First-principles data

magnesium fluorosulfate (MgS2O6F2) in P-3, (0001) slab | r²SCAN+rVV10 | surface formation energy: 0.10 J/m2
Sr2FeRuO6 in P1, (20-1) surface | r²SCAN (remark: may be polar) | surface formation energy: 1.34 J/m2
Pt2In3Al2 in Immm, (101) slab | r²SCAN | surface formation energy: 0.86 J/m2
GaAsSe in Pm, (10-2) slab | r²SCAN (remark: perhaps lowered by a distortion) | surface formation energy: 0.38 J/m2
dihafnium silicide (Hf2Si) in Pnma, (112) slab | r²SCAN | surface formation energy: 1.94 J/m2
FeRhIn6 in Pmn2_1, (100) slab | r²SCAN | surface formation energy: 0.88 J/m2
Zr4MnSi in P4/mcc, (211) slab | r²SCAN | surface formation energy: 1.77 J/m2
Ca4Y4Mn2Fe2GaZr3O24 in Cc, (100) slab | r²SCAN | surface formation energy: 1.56 J/m2